Calculated properties

Q: What does r2SCAN give for a dilute Pb solute in Hf5CN4 (space group R-3m)?
A: The enthalpy of solution of Pb is 4.82 eV, the enthalpy of solution of Pb at saturation is 4.82 eV and the ΔV per Pb atom is 10.8 Å³.

Task: estimate the r2SCAN result for the (21$\bar{3}$1) facet of zirconium aluminum carbide (Zr$_{5}$Al$_{3}$C) (space group P6$_{3}$/mcm, #193).
Answer: surface formation energy 1.91 J m-2